rev-vdW-DF2 gives CH3NCH2* → CH3NCH* + H* on the Mo/Si-terminated (110) surface of tetragonal MoSi2 (remark: this method missed its lab check) a barrier height from the adsorbed reactant to the transition state of 0.59 eV and an E_a,app (from the gas-phase reactant) of -1.56 eV. r2SCAN+rVV10//rev-vdW-DF2 gives the surface dissociation step AlH2F* + * → AlH2* + F* on Al/Ni-terminated NiAl(110) (remark: the same calculation in rev-vdW-DF2 missed its lab check) a barrier height from the adsorbed reactant to the transition state of 0.97 eV and an E_a,app (from the gas-phase reactant) of -1.44 eV. r2SCAN+rVV10//rev-vdW-DF2 predicts that the reaction ring-C6* → chain-C6* on Al/Rh-terminated RhAl(110) (chain-C6: a chain of bare carbon atoms, ring-C6: a ring of bare carbon atoms) (remark: the same calculation in rev-vdW-DF2 missed its lab check) has a barrier height from the adsorbed reactant to the transition state of 0.40 eV. RPBE//rev-vdW-DF2 predicts that CNH(ads) → CN(ads) + H(ads) on the Ir(111) surface has a barrier height from the adsorbed reactant to the transition state of 1.55 eV. rev-vdW-DF2 predicts that splitting of CHC(C)C* into co-products CCC* and CH* on the (10-15) face of ruthenium (remark: this method missed its lab check) has a barrier height from the adsorbed reactant to the transition state of 0.62 eV. optB88-vdW//rev-vdW-DF2 gives the reaction AlH(N(CH3)2)2* → AlH(N(CH3)2)* + N(CH3)2* on Al-terminated Al3Ti(110) (remark: the same calculation in rev-vdW-DF2 missed its lab check) a barrier height from the adsorbed reactant to the transition state of 1.03 eV and an E_a,app (from the gas-phase reactant) of -1.77 eV. optB88-vdW//rev-vdW-DF2 gives the reaction Mo((CH3)3CN)2(C2H4)Cl* → Mo((CH3)3CN)2Cl* + C2H4* on Mo(110) (remark: the same calculation in rev-vdW-DF2 missed its lab check) a barrier height from the adsorbed reactant to the transition state of 0.18 eV. optB88-vdW//rev-vdW-DF2 predicts that the reaction Ti(CH3CH(CH3)OH)(CH3CH(CH3)O)2N* → Ti(CH3CH(CH3)O)2N* + CH3CH(CH3)OH* on N/Ti-terminated TiN(100) (remark: the same calculation in rev-vdW-DF2 missed its lab check; the top lies below the separated reactants or products) has a barrier height from the adsorbed reactant to the transition state of 0.41 eV. optB88-vdW//rev-vdW-DF2 predicts that the reaction SiH2F2(a) → SiHF2(a) + H(a) on IrSi(011), Si termination, b < a < c axis convention (remark: the same calculation in rev-vdW-DF2 missed its lab check; the path may rise further; only an estimate, as no saddle converged; further bonds break past the saddle) has a barrier height from the adsorbed reactant to the transition state of 0.12 eV and an E_a,app (from the gas-phase reactant) of -0.20 eV. optB88-vdW//rev-vdW-DF2 gives the reaction Pt(acac)* → Pt* + acac* on Pt(111) (acac: acetylacetonate) (remark: the same calculation in rev-vdW-DF2 missed its lab check) a barrier height from the adsorbed reactant to the transition state of 0.85 eV. optB88-vdW//rev-vdW-DF2 gives the reaction CH3C(CH3)NH* → CH3C(CH3)N* + H* on Si-terminated TaSi2(10-12) (remark: the same calculation in rev-vdW-DF2 missed its lab check; the surface itself rearranges) a barrier height from the adsorbed reactant to the transition state of 0.99 eV and an E_a,app (from the gas-phase reactant) of -0.80 eV. rev-vdW-DF2 gives Mo(HI)NI2* dissociation to MoNI2* + HI* on β-Mo2N(001) (Mo/N termination) (remark: this method missed its lab check; a lower path, on which other bonds change too, may exist; only an estimate, as no saddle converged) a barrier height from the adsorbed reactant to the transition state of 0.73 eV. optB88-vdW//rev-vdW-DF2 predicts that the step Al(Me-amd)I2_ads → Al(Me-amd)I_ads + I_ads over Al/Co-terminated CoAl(110) (Me-amd: N,N'-dimethylacetamidinate) (remark: the same calculation in rev-vdW-DF2 missed its lab check; an adsorbate has partly split) has a barrier height from the adsorbed reactant to the transition state of 0.09 eV. optB88-vdW//rev-vdW-DF2 predicts that the elementary step cyclo[C(CH2CH3)CH2CH2CH2CH2]_ads → cyclo[C(CH2CH3)CH2CH2CH2CH]_ads + H_ads at the Si-terminated CoSi2(111) surface (remark: the same calculation in rev-vdW-DF2 missed its lab check) has a barrier height from the adsorbed reactant to the transition state of 1.13 eV. optB88-vdW//rev-vdW-DF2 gives the reaction MeCpH* → (MeCp)* + H* on Rh(211) (MeCpH: 1-methylcyclopentadiene) (remark: the same calculation in rev-vdW-DF2 missed its lab check) a barrier height from the adsorbed reactant to the transition state of 0.72 eV and an E_a,app (from the gas-phase reactant) of -2.11 eV. r2SCAN+rVV10//rev-vdW-DF2 predicts that the reaction Al(MeCp)(CH3)* → Al(MeCp)* + CH3* on Al/Sc-terminated Al3Sc(111) (remark: the same calculation in rev-vdW-DF2 missed its lab check) has a barrier height from the adsorbed reactant to the transition state of 0.60 eV. RPBE//rev-vdW-DF2 predicts that (CH3)3CNH2(ads) → CH3C(CH2)(CH3)NH2(ads) + H(ads) on the W(110) surface has a barrier height from the adsorbed reactant to the transition state of 0.79 eV and an E_a,app (from the gas-phase reactant) of 0.36 eV. r2SCAN+rVV10//rev-vdW-DF2 gives the reaction CHCHCH* → C2H2* + CH* on Al-terminated θ-CuAl2(001) (remark: the same calculation in rev-vdW-DF2 missed its lab check; a much lower path may exist) a barrier height from the adsorbed reactant to the transition state of 1.55 eV. r2SCAN+rVV10//rev-vdW-DF2 gives the reaction HCl* → Cl* + H* on Si-terminated NiSi2(111) (remark: the same calculation in rev-vdW-DF2 missed its lab check) a barrier height from the adsorbed reactant to the transition state of 0.27 eV and an E_a,app (from the gas-phase reactant) of 0.07 eV. RPBE//rev-vdW-DF2 predicts that the elementary step cyclo[CH2CH2CH2CHCH]_ads → cyclo[CH2CH2CHCHCH]_ads + H_ads at the Al-terminated Al3Ta(110) surface (remark: the reactant is unbound in this method, so this means little) has a barrier height from the adsorbed reactant to the transition state of 1.27 eV. RPBE//rev-vdW-DF2 gives the reaction Si2Cl6* → 2 SiCl3* on Si-terminated TiSi(210) (axes b < c < a) (remark: DFT didn't follow the whole path; the reactant is unbound in this method, so this means little) a barrier height from the adsorbed reactant to the transition state of 0.71 eV. RPBE//rev-vdW-DF2 predicts that the reaction SiCl2N(C(CH3)(NCH3))(CH3)* → SiClN(C(CH3)(NCH3))(CH3)* + Cl* on Ru/Si-terminated CsCl-type RuSi(110) has a barrier height from the adsorbed reactant to the transition state of 1.15 eV. r2SCAN+rVV10//rev-vdW-DF2 predicts that the reaction cyclo[CH2CH2CH2CHCHCH]* → chd* + H* on Al-terminated γ-TiAl(110) (chd: 1,3-cyclohexadiene) (remark: the same calculation in rev-vdW-DF2 missed its lab check; the slab's lower magnetic state isn't used) has a barrier height from the adsorbed reactant to the transition state of 1.06 eV. r2SCAN+rVV10//rev-vdW-DF2 predicts that the reaction Ti(cyclo[CCHCHCHCHCH])(C6H6)* → Ti(C6H6)* + cyclo[CCHCHCHCHCH]* on Si-terminated C49-TiSi2(021) (axes a < c < b) (remark: the same calculation in rev-vdW-DF2 missed its lab check) has a barrier height from the adsorbed reactant to the transition state of 0.50 eV. rev-vdW-DF2 predicts that the reaction SiH3CH3* → CH3* + SiH3* on Si-terminated PtSi(011) (axes b < a < c) (remark: this method missed its lab check) has a barrier height from the adsorbed reactant to the transition state of 1.23 eV and an E_a,app (from the gas-phase reactant) of 0.92 eV. rev-vdW-DF2 predicts that *Nb(CH3)2 → *Nb(CH2)(CH3) + *H on NbSi2(10-12) (Si-terminated) (remark: this method missed its lab check; a bond is so stretched that an adsorbate may be little more than its pieces) has a barrier height from the adsorbed reactant to the transition state of 0.85 eV. RPBE//rev-vdW-DF2 predicts that *Al(CH3)Cl2 → *AlCl2 + *CH3 on the Al-terminated (100) facet of RuAl has a barrier height from the adsorbed reactant to the transition state of 0.88 eV and an E_a,app (from the gas-phase reactant) of -0.47 eV. rev-vdW-DF2 predicts that the reaction CH2NH* → CH2* + NH* on Co/Si-terminated CoSi(100) (remark: this method missed its lab check) has a barrier height from the adsorbed reactant to the transition state of 1.44 eV and an E_a,app (from the gas-phase reactant) of -0.55 eV. rev-vdW-DF2 gives *MoO2Br → *MoO2 + *Br on Mo3Si(110) (Si-terminated) (remark: this method missed its lab check) a barrier height from the adsorbed reactant to the transition state of 0.76 eV. RPBE//rev-vdW-DF2 gives CH3NH(ads) → CH2NH(ads) + H(ads) on the Ni(111) surface a barrier height from the adsorbed reactant to the transition state of 0.90 eV. optB88-vdW//rev-vdW-DF2 gives CH3C(N)(O)N(ads) → CH3C(N)N(ads) + O(ads) on the Cu(111) surface (remark: the same calculation in rev-vdW-DF2 missed its lab check) a barrier height from the adsorbed reactant to the transition state of 0.15 eV.